Q: What does DFT (r2SCAN) give for a Ga atom (bonded to 4 O; 3.17 Å from the defect) at an O vacancy holding two H (charge 0; as two H on metals; the missing O was bonded to 2 In and 1 Zn; nearest metals In at 2.0 Å, Zn at 2.1 Å, In at 2.1 Å, Zn at 3.6 Å and Zn at 3.6 Å) in low-density amorphous InGaZnO4 (5.53 g/cm³) (remark: such values missed their lab check; a learned potential made the glass)?
A: The quadrupole coupling C_Q of ⁷¹Ga is 19.4 MHz and the field-gradient asymmetry η is 0.32.

Q: What does HSE06 on r2SCAN geometries give for a Ga atom (bonded to 5 O; 3.53 Å from the defect) at an O vacancy holding one H (charge +1; as H on metal; the missing O was bonded to 3 Ga; nearest metals Ga at 2.0 Å, Ga at 2.4 Å, Ga at 2.5 Å, Ga at 3.1 Å and Zn at 3.5 Å) in amorphous Ga-Zn oxide (Ga:Zn = 5:1) (remark: such values missed their lab check; a learned potential made the glass; the sign means little, as η is near 1)?
A: The quadrupole coupling C_Q of ⁷¹Ga is 9.2 MHz.